{"formula": "BaTaNbO6", "sg": "Pc", "xc": "r²SCAN", "E_f [eV per atom]": -3.20}
{"formula": "CaRh6Sb4", "sg": "P-6m2", "xc": "r²SCAN", "E_f [eV per atom]": -0.61}
{"formula": "CuTaO3", "sg": "R-3c", "xc": "r²SCAN", "E_f [eV per atom]": -2.24}
{"formula": "Ta2MoH2", "sg": "Imm2, no. 44", "xc": "r²SCAN", "E_f [eV per atom]": -0.15}
{"formula": "BaLaIn2", "sg": "I4/mmm, no. 139", "xc": "r²SCAN", "E_f [eV per atom]": -0.57}
{"formula": "CaCoSi2", "sg": "Cmcm", "xc": "r²SCAN", "E_f [eV per atom]": -0.47}
{"formula": "MgZn3S4", "sg": "P-43m, no. 215", "xc": "r²SCAN", "E_f [eV per atom]": -1.14}
{"formula": "YNiGe2", "sg": "Cmcm", "xc": "r²SCAN", "E_f [eV per atom]": -0.74}